Calculated properties

PBE run on NbMoCN (R3m) finished: heat of formation = -0.5 eV atom⁻¹
rev-vdW-DF2 run on γ-GaSe (R3m), +2.4% biaxial strain in the (0001) plane, other dimensions held finished: elastic strain energy = 8.970 meV per atom, average of the two in-plane principal stresses (tension taken as positive) = 2.425 GPa
LDA (VWN) run on Ni2PtCoSi4 (P2_1/m) finished: mean density of states in a window of roughly ±0.4 eV centred on EF = 0.307 states/eV per atom
LDA+U run on TaNbO5 (Pmc21) (remark: doubtful) finished: direction-averaged hole mass mh (harmonic mean) = 4.870 m_0